{"compound": "H|Si3|F at +1.2% strain with 15×10¹² electrons per cm²", "method": "Our DFT code (LDA, rigid bands)", "Stark-effect gap shift ΔEg [meV]": -50}
{"compound": "H|Ge2|F at +0.5% strain with 5×10¹² electrons per cm²", "method": "VASP (PBE, rigid bands)", "Stark-effect gap shift ΔEg [meV]": -48}
{"compound": "CCH|Si1Ge2Si1|H at +3% strain with 4×10¹² electrons per cm²", "method": "Our DFT code (LDA, charged gate)", "Stark-effect gap shift ΔEg [meV]": -9, "gate electrode voltage [V]": 1.77, "capacitive equivalent thickness [nm]": 2.56}
{"compound": "CH3|Ge2|Br at +0.45% strain with 6×10¹² holes per cm²", "method": "Quantum ESPRESSO (PBE, charged gate)", "Stark-effect gap shift ΔEg [meV]": -20}
{"compound": "H|Ge2Si1|H at −2% strain with 15×10¹² electrons per cm²", "method": "Our DFT code (LDA, rigid bands)", "Stark-effect gap shift ΔEg [meV]": 72, "gate electrode voltage [V]": 2.11, "capacitive equivalent thickness [nm]": 1.67}
{"compound": "H|Ge1Si1|H with 6×10¹² holes per cm²", "method": "Our DFT code (LDA, rigid bands)", "Stark-effect gap shift ΔEg [meV]": 11}
{"compound": "CH3|Ge1Si2|H with 24×10¹² electrons per cm²", "method": "Our DFT code (LDA, rigid bands)", "Stark-effect gap shift ΔEg [meV]": 78, "gate electrode voltage [V]": 3.12, "capacitive equivalent thickness [nm]": 1.64}
{"compound": "H|Si2Ge1|F at −1.7% strain with 15×10¹² electrons per cm²", "method": "r²SCAN", "Stark-effect gap shift ΔEg [meV]": -108}
{"compound": "1% compressively strained H–Ge3Si2–H film with a sheet electron concentration of 1.5 × 10¹³ cm⁻²", "method": "VASP (PBE, rigid bands)", "Stark-effect gap shift ΔEg [meV]": 137, "gate electrode voltage [V]": 2.03, "capacitive equivalent thickness [nm]": 1.75}
{"compound": "H|Si4|Cl at −1% strain with 15×10¹² electrons per cm²", "method": "VASP (PBE, rigid bands)", "Stark-effect gap shift ΔEg [meV]": -74, "gate electrode voltage [V]": 2.10, "capacitive equivalent thickness [nm]": 1.77}
{"compound": "H/Ge3/H under 0.5% tensile strain at a sheet electron density of 4×10¹² cm⁻²", "method": "VASP (PBE, rigid bands)", "Stark-effect gap shift ΔEg [meV]": -18, "gate electrode voltage [V]": 1.12}
{"compound": "Cl|Si1Ge1Si2|F at +3% strain with 25×10¹² electrons per cm²", "method": "Quantum ESPRESSO (PBE, charged gate)", "Stark-effect gap shift ΔEg [meV]": -11, "gate electrode voltage [V]": 1.48, "capacitive equivalent thickness [nm]": 1.58}
{"compound": "Cl|Si2Ge1|CN at +1% strain with 24.5×10¹² holes per cm²", "method": "Quantum ESPRESSO (PBE, charged gate)", "Stark-effect gap shift ΔEg [meV]": -96}
{"compound": "CN|Si5|CH3 at −1% strain with 22×10¹² electrons per cm²", "method": "r²SCAN", "Stark-effect gap shift ΔEg [meV]": -69}
{"compound": "thin H–Ge4Si1–H layer compressed by 1% and holding 5×10¹² holes per square centimeter", "method": "r²SCAN", "Stark-effect gap shift ΔEg [meV]": 12, "gate electrode voltage [V]": -0.121, "capacitive equivalent thickness [nm]": 1.86}
{"compound": "Cl/Si2/CN film stretched by 2% at a hole doping level of 2×10¹³ cm⁻²", "method": "Our DFT code (LDA, rigid bands)", "Stark-effect gap shift ΔEg [meV]": 3, "gate electrode voltage [V]": -2.86, "capacitive equivalent thickness [nm]": 1.52}
{"compound": "H–Ge2–Br nanosheet at a tensile strain of 0.02 with 0.25 excess electrons per nm²", "method": "VASP (PBE, rigid bands)", "Stark-effect gap shift ΔEg [meV]": -67, "gate electrode voltage [V]": 2.76, "capacitive equivalent thickness [nm]": 1.89}
{"compound": "H|Si2|H at +0.7% strain with 17×10¹² electrons per cm²", "method": "Our DFT code (LDA, charged gate)", "Stark-effect gap shift ΔEg [meV]": -5, "gate electrode voltage [V]": 2.02, "capacitive equivalent thickness [nm]": 1.64}
{"compound": "CCH|Si1Ge3Si1|Br at +2.1% strain with 4×10¹² holes per cm²", "method": "Our DFT code (LDA, rigid bands)", "Stark-effect gap shift ΔEg [meV]": -40, "gate electrode voltage [V]": 0.842, "capacitive equivalent thickness [nm]": 2.23}
{"compound": "CN|Ge1Si1Ge3Si1|F at −3% strain with 18×10¹² electrons per cm²", "method": "Quantum ESPRESSO (PBE, charged gate)", "Stark-effect gap shift ΔEg [meV]": -84, "gate electrode voltage [V]": -2.03, "capacitive equivalent thickness [nm]": 1.76}
{"compound": "H–Si2–H layer under 1.7% compression with an areal electron density of 1.5×10¹³ per square centimeter", "method": "r²SCAN", "Stark-effect gap shift ΔEg [meV]": -6, "gate electrode voltage [V]": 2.43, "capacitive equivalent thickness [nm]": 1.66}
{"compound": "Br|Ge4|Br at −2% strain with 20×10¹² electrons per cm²", "method": "VASP (PBE, rigid bands)", "Stark-effect gap shift ΔEg [meV]": -20}
{"compound": "Br|Si2|Cl with 12×10¹² electrons per cm²", "method": "VASP (PBE, rigid bands)", "Stark-effect gap shift ΔEg [meV]": 3, "capacitive equivalent thickness [nm]": 1.43}
{"compound": "H|Si3|Br at −2% strain with 19.5×10¹² electrons per cm²", "method": "r²SCAN", "Stark-effect gap shift ΔEg [meV]": -59}